First-principles data

formula; space group; method; result
Mn3AlC2; P63/mmc; DFT (r2SCAN); "average Bader volume of Mn 9.9 Å^3; average Bader volume of Al 14.2 Å^3; average Bader volume of C 9.5 Å^3"
BaIn3Mg; I4mm; DFT (r2SCAN); "CIELAB lightness L* 82; a* value 1; b* (CIELAB color) -3; CIELAB chroma C* 3"
AgBiS2; I4_1/amd; r2SCAN shifted to the HSE06 gap; "long-wavelength index of refraction 4.45; electronic dielectric constant 19.8; real refractive index (589 nm) 4.17; long-wavelength Δn 1.057; optical birefringence at 589 nm 0.016; direct absorption edge (α = 1 μm⁻¹) 0.87 eV"
FeNi2Te6; C2/m; r2SCAN+rVV10; modulus of the Fe atomic spin moment with SO coupling 1.71 μB
HgRe2O8; P-3; r2SCAN+rVV10; average electron effective mass 2.00 mₑ
Cu3WO6; Pa-3; r2SCAN+U; modulus of the Cu atomic spin moment with SO coupling 0.68 μB
As2GeLa6Se3; C2/m; r2SCAN+rVV10; ρ × λ (worst axis) 27.9 ×10⁻¹⁶ Ω m²
Y3RuGa3Sn2; P-62m; DFT (r2SCAN); "absorptive part of the interband relative permittivity at 3 eV 19; absorptive part of the interband relative permittivity at 5 eV 8.6"
CuSnY; P6_3/mmc; DFT (r2SCAN); "yttrium 4d density of states at the Fermi energy per eV per yttrium atom 0.54; copper 3d density of states at the Fermi energy per eV per copper atom 0.076; tin 5s density of states at the Fermi energy per eV per tin atom 0.007; tin 5p density of states at the Fermi energy per eV per tin atom 0.14"
Br7K3Sn2; I4/mmm; r2SCAN+rVV10; VB1–VB2 splitting 0.47 eV
Te4Y3; Pbam; r2SCAN+rVV10; density of states at the Fermi energy including spin-orbit interaction 0.26 per eV per atom
Cs4F10Hg3; I4/mmm; DFT (r2SCAN); "first-neighbor distance r(Hg–F) 2.25 angstrom; first-neighbor distance r(Cs–F) 2.94 angstrom"